Computed values

r²SCAN predicts that rhombohedral InGaZnO4 (R3m) with Nb substituting for 11.1% of the Ga (1.4×10²¹ dopants per cm³) (crystal with Ga and Zn in separate layers, periodic array of neutral dopants, at the undoped r2SCAN lattice, site symmetry m, no spin-orbit coupling) (remark: not checked against measurements; another form is close in energy, and other methods may prefer it) has a mean energy of the lowest majority-spin Nb d level in the conduction band (above the valence band edge) of 2.79 eV, a bottom of the lowest majority-spin Nb d level in the conduction band (above the valence band edge) of 2.73 eV, a top of the lowest majority-spin Nb d level in the conduction band (above the valence band edge) of 2.82 eV, a filling of the lowest majority-spin Nb d level in the conduction band of 100 % and a share on Nb of the lowest majority-spin Nb d level in the conduction band of 69 %.
r2SCAN + T-matrix and Boltzmann transport predicts that the point defect C_Ga in GaAs (charge +1, no free-carrier scattering, 1e20 defects/cm³) (remark: this method missed its lab check on dopants that give free carriers; the defect's scattering is probably a little low) has a reduction of the lattice thermal conductivity at 300 K of 30 % and an added thermal resistivity at 300 K of 10 m K/kW.
DD-r2SCAN gives Al on C's site next to B on C's site in C (Fd-3m) (in its lowest form at each charge) a relaxation volume (charge 0) of 10.7 Å³, a slope of the formation energy with tensile biaxial strain in the (001) plane (charge 0) of -560 meV/%, a slope of the formation energy with tensile strain under uniaxial stress along [110] (charge 0, minimum over orientations) of -340 meV/% and a slope of the formation energy with tensile strain under uniaxial stress along [110] (charge 0, maximum over orientations) of -214 meV/%.
ωB97M-V/SMD//B3LYP-D4 predicts that the wet-etch step in which HF in water breaks the Si-C bond of the SiC or SiCO model cluster Si(OH)3-C(SiH3)3 (3 further explicit waters, etchant at 1 mol/L, associative path) (remark: this method missed its lab check) has a Gibbs energy of the reactant complex relative to the separated reactants (25 °C) of 17.9 kJ/mol, a Gibbs energy of the first transition state relative to the separated reactants (Si-F forms, 25 °C) of 72.7 kJ/mol, a Gibbs energy of the first intermediate relative to the separated reactants (adduct, 25 °C) of 39.8 kJ/mol, a Gibbs energy of the second intermediate relative to the separated reactants (with the bond broken and a new group on the center, 25 °C) of 100.7 kJ/mol, a Gibbs energy of the third transition state relative to the separated reactants (3 H transfers, 25 °C) of 105.1 kJ/mol and a Gibbs energy of the product complex relative to the separated reactants (25 °C) of -75.4 kJ/mol.
r2SCAN+rVV10//rev-vdW-DF2 predicts that MoO2Br adsorbed on Si-terminated tetragonal MoSi2(112) (remark: the same calculation in rev-vdW-DF2 missed its lab check; the surface itself rearranges) has an adsorption energy (negative if bound) of -5.29 eV and a formation energy (against Mo(s), HBr(g), H2O(g) and H2(g)) of -3.42 eV.
GGA-PBEsol gives an isolated Ru adatom on Mo(110) under 3% biaxial tensile strain (remark: not checked against measurements) a hopping diffusion barrier in the easiest direction of 0.712 eV.
r²SCAN predicts that AlN (P63mc) (wurtzite structure, in compression along [10-10], other stresses relaxed) has a volume change (at 0.8% compressive strain) of -0.4 %, a volume change (at 2% compressive strain) of -1.0 %, a volume change (at 4% compressive strain) of -2.0 %, a volume change (at 6% compressive strain) of -3.1 %, a volume change (at 8% compressive strain) of -4.0 % and a volume change (at 10% compressive strain) of -4.9 %.
LDA gives polar orthorhombic (Pca21) HfO2 with La on 3.12% of the cation sites and F on 1.56% of the anion sites (stress-free, one quasi-random Hf31LaO63F cell, lowest unconstrained path found for polarization reversal in 32 formula units) (remark: not checked against measurements) a switching barrier of 60.1 meV per formula unit.
r²SCAN predicts that a Ga atom (bonded to 4 O; 3.09 Å from the defect) at an O vacancy (charge +2; the missing O was bonded to 1 Ga and 2 Zn; nearest metals Zn at 2.3 Å, Zn at 2.6 Å, Zn at 2.7 Å, Zn at 2.7 Å and Ga at 3.1 Å) in amorphous Ga-Zn-O with Ga:Zn = 1:5 (remark: not checked against measurements; a learned potential made the glass; includes a lasting rearrangement of the glass; without the cell's charged background, about 0.2 eV higher per unit of positive charge; with the core hole its sign may differ) has an initial-state Ga 1s binding-energy shift (relative to its element's mean in the defect-free film) of 0.67 eV and an initial-state Ga 1s binding-energy shift (relative to the same atom without the defect) of 0.88 eV.
r²SCAN predicts that the point defect Ga_C in 4H-SiC (4H polytype, hexagonal (h) C site, charge -1) has a distance from Ga to Si (the 3 nearest Si) of 2.13 Å, a stretching force constant between Ga and Si (the 3 nearest Si) of 17.3 eV/Å², a distance from Ga to Si (the 4th nearest Si) of 2.15 Å and a stretching force constant between Ga and Si (the 4th nearest Si) of 15.6 eV/Å².
r2SCAN with HSE06 band edges gives Mn on Ga's site in alpha-Ga2O3 (R-3c) (in the growth that favours it most, with chemical potentials relative to the elements of -2.46 eV for Mn and -2.29 eV for Ga) (remark: not converged with the cell's size; not checked against measurements) a formation energy with Fermi level at valence band top (charge +2) of -3.05 eV.
HSE06 ΔSCF on r2SCAN geometries gives an O atom (neighbours In at 2.05 Å (which has 5 O), In at 2.12 Å (5 O), In at 2.13 Å (6 O)) in amorphous indium gallium zinc oxide with an atomic ratio of In:Ga:Zn = 2:1:1 (defect-free, quenched sample 6) (remark: not checked against measurements; a learned potential made the glass) a core-level O 1s binding-energy shift (relative to its element's mean in the defect-free film) of -0.26 eV.
r²SCAN gives a free-standing wire, 0.43 nm across and running along [100], of Ir (Fm-3m) (4 atoms per repeat, 300 K, current along the wire) (remark: not checked against measurements; magnetic here, unlike the bulk, perhaps spuriously; another spin state competes; a lower magnetic state may have been missed) a ballistic conductance (Fermi level shifted by -0.2 eV) of 2.68 G₀, a ballistic conductance (Fermi level shifted by -0.1 eV) of 2.98 G₀, a ballistic conductance (Fermi level shifted by +0.1 eV) of 2.96 G₀ and a ballistic conductance (Fermi level shifted by +0.2 eV) of 2.95 G₀.
ωB97M(2)//PBE0-D3(BJ) gives the gas-phase reaction MnCp2 + H2O → MnCp(OH) + CpH (remark: not checked against measurements; a ground state's spin is unsure) a reaction enthalpy at 298 K of 39.8 kJ/mol.
r²SCAN predicts that an O atom (bonded to 3 In and 1 Ga; 3.07 Å from the defect) at interstitial H (charge -1; as a hydroxyl; nearest metals Zn at 2.5 Å, In at 2.6 Å, Ga at 2.6 Å, Zn at 2.6 Å and Zn at 2.7 Å) in amorphous indium gallium zinc oxide with an atomic ratio of In:Ga:Zn = 2:1:2 (remark: not checked against measurements; a learned potential made the glass; it may ionize in a larger cell; metals trap two of the electrons, and in HSE06 such forms are almost never as stable as charge +1; without the cell's charged background, about 0.2 eV higher per unit of positive charge; with the core hole its sign may differ) has an initial-state O 1s binding-energy shift (relative to its element's mean in the defect-free film) of 0.20 eV and an initial-state O 1s binding-energy shift (relative to the same atom without the defect) of -0.11 eV.
r2SCAN + a Boltzmann size-effect model predicts that Pt7Cu (Fm-3m) ((110) top surface, current along [1-10], single crystal with fully diffuse surfaces) (remark: not checked against measurements; its bulk resistivity comes from a calculation that missed its lab check) has a thin-film resistivity at 295 K (5 nm thick) of 13.8 μΩ cm, a thin-film resistivity at 295 K (10 nm thick) of 11.9 μΩ cm and a thin-film resistivity at 295 K (20 nm thick) of 10.8 μΩ cm.